First-principles data

## Zr2AuB2 (No. 65), Sc_{Zr}, 1 in 12
DFT (PBEsol) results
density of states within about 0.4 eV of the Fermi level: 0.488 states/eV per atom

## CuFeCoSn2 (Pmma)
AM05 results
density of states within about 0.4 eV of the Fermi level: 0.886 states/eV per atom
spin polarisation near the Fermi level: -19.93 %
largest spin moment on one atom: 1.370 μB